DFT results

amorphous In-Ga-Zn oxide (In:Ga:Zn = 5:1:3), O atom (bonded to 1 In, 1 Ga and 2 Zn; 3.62 Å from the defect) at an O vacancy holding two H (charge 0; as two H on metals; the missing O was bonded to 3 In and 1 Zn; nearest metals In at 2.0 Å, In at 2.5 Å, Zn at 2.5 Å, In at 2.7 Å and In at 2.8 Å) / HSE06 on r²SCAN geometries (remark: such values missed their lab check; a learned potential made the glass; includes a lasting rearrangement of the glass) / ¹⁷O quadrupolar coupling constant C_Q 2.38 MHz